MnIn<sub>2</sub>PaO<sub>6</sub> (R3) by r²SCAN+U => field gradient Vzz (Mn) 1.74 ×10²¹ V/m², field gradient's asymmetry (Mn) 0.00, quadrupole coupling size (Mn) 13.9 MHz, highest NQR line (Mn) 4.16 MHz
Y<sub>2</sub>Rh<sub>9</sub>B<sub>6</sub> (P6/mmm) by DFT-r2SCAN => field gradient Vzz (Y) 8.34 ×10²¹ V/m², field gradient's asymmetry (Y) 0.00
MnCrV<sub>4</sub>O<sub>12</sub> (P1) by r²SCAN+U => field gradient Vzz (Mn) -3.69 ×10²¹ V/m², field gradient's asymmetry (Mn) 0.36, quadrupole coupling size (Mn) 29.4 MHz, highest NQR line (Mn) 8.61 MHz, field gradient Vzz (Cr) -3.77 ×10²¹ V/m², field gradient's asymmetry (Cr) 0.38
Sc3Zr3RuBi2 (P-62m) by DFT-r2SCAN => field gradient Vzz (Sc) -2.78 ×10²¹ V/m², field gradient's asymmetry (Sc) 0.66, quadrupole coupling size (Sc) 14.8 MHz, highest NQR line (Sc) 3.03 MHz, field gradient Vzz (Zr) 4.15 ×10²¹ V/m², field gradient's asymmetry (Zr) 0.93
Zr<sub>6</sub>BAs<sub>2</sub> (P-62m) by DFT-r2SCAN => field gradient Vzz (B) -0.87 ×10²¹ V/m², field gradient's asymmetry (B) 0.00, quadrupole coupling size (B) 0.853 MHz, highest NQR line (B) 0.427 MHz, field gradient Vzz (As) -0.59 ×10²¹ V/m², field gradient's asymmetry (As) 0.00
WMn<sub>2</sub> (P6<sub>3</sub>/mmc) by DFT-r2SCAN => field gradient Vzz (W) 8.95 ×10²¹ V/m², field gradient's asymmetry (W) 0.84
PtIn<sub>6</sub>Si<sub>2</sub>O<sub>9</sub> (Fm-3m) by DFT-r2SCAN => field gradient Vzz (Pt) 0.00 ×10²¹ V/m², field gradient Vzz (In) -18.3 ×10²¹ V/m², field gradient's asymmetry (In) 0.00, quadrupole coupling size (In) 342 MHz, highest NQR line (In) 57.0 MHz, field gradient Vzz (Si) 0.00 ×10²¹ V/m²
Rh<sub>2</sub>IrSn<sub>4</sub> (C2/m) by DFT-r2SCAN => field gradient Vzz (Rh) -3.54 ×10²¹ V/m², field gradient's asymmetry (Rh) 0.86